ligand redistribution NbHF₄(g) + AlH₃(g) → NbH₂F₃(g) + AlH₂F(g)
functional: ωB97X-D3(BJ)
Nb-F distance (reacting bond in the first reactant): 1.86 Å
Nb-F Mayer bond order (reacting bond in the first reactant): 0.95
Hirshfeld charge on the Nb in the first reactant: 1.05 e
Al-H distance (reacting bond in the second reactant): 1.59 Å
Al-H Mayer bond order (reacting bond in the second reactant): 0.95
Hirshfeld charge on the Al in the second reactant: 0.49 e